DFT results

* Ag₃GeS₄ (Pmn2₁), uniaxial strain ∥ [001]: +2%: r2SCAN longest Ge–X distance (X = first-shell neighbor) 2.238 Å, mean transverse normal strain -0.848 %
* Ti2Pd3NiGe3 (Amm2), -1.5% biaxial strain in the (001) plane: r2SCAN longest Ge–X distance (X = first-shell neighbor) 2.805 Å, strain perpendicular to the (001) plane 1.495 %
* SnGe3Te4 (Pmmm): r2SCAN longest Ge–X distance (X = first-shell neighbor) 3.056 Å
* Zr2Ti4GeAs2 (Amm2), +1% biaxial strain in the (001) plane: r2SCAN longest Ge–X distance (X = first-shell neighbor) 3.041 Å, strain perpendicular to the (001) plane -0.810 %
* GeAsSe (Pnna): r2SCAN+D3(BJ) longest Ge–X distance (X = first-shell neighbor) 2.472 Å
* TaGeW₂Si₂ (Amm2), under 15 GPa: r2SCAN longest Ge–X distance (X = first-shell neighbor) 3.294 Å, ΔV/V -6.209 %
* Ge₆Se₅Te (C2/m), uniaxial strain ∥ [010]: -1%: r2SCAN longest Ge–X distance (X = first-shell neighbor) 3.173 Å, mean transverse normal strain 0.355 %
* LaPtAlGe (Cmcm), uniaxial strain ∥ [010]: +2%: r2SCAN longest Ge–X distance (X = first-shell neighbor) 2.573 Å, mean transverse normal strain -0.782 %
* Ge₆TeSe₃S₂ (P1), biaxially strained by -1% in the (001) plane: PBEsol longest Ge–X distance (X = first-shell neighbor) 3.170 Å, strain perpendicular to the (001) plane 0.686 %
* TiPtGe2 (Pmc21), -1.5% uniaxial strain along [010]: PBEsol longest Ge–X distance (X = first-shell neighbor) 2.897 Å, mean transverse normal strain 0.705 %
* wurtzite-stannite Cu2HgGeS4 (Pmn21), at 4 GPa: HSE06 longest Ge–X distance (X = first-shell neighbor) 2.213 Å, ΔV/V -4.836 %
* calcium metagermanate wollastonite (P1̄): r2SCAN longest Ge–X distance (X = first-shell neighbor) 1.802 Å
* AuGe4 (Ccce), +1.2% biaxial strain in the (010) plane: r2SCAN longest Ge–X distance (X = first-shell neighbor) 2.722 Å
* Si₈C₂SnGe₅ (Fmm2): r2SCAN longest Ge–X distance (X = first-shell neighbor) 2.364 Å
* Sc₄Mn₂Fe₂Si₃Ge (Pm), biaxially strained by -1.5% in the (010) plane: r2SCAN longest Ge–X distance (X = first-shell neighbor) 2.787 Å, strain perpendicular to the (010) plane 1.252 %
* VCoGe (Pnma), +1% biaxial strain in the (100) plane: r2SCAN longest Ge–X distance (X = first-shell neighbor) 2.610 Å, strain perpendicular to the (100) plane -0.929 %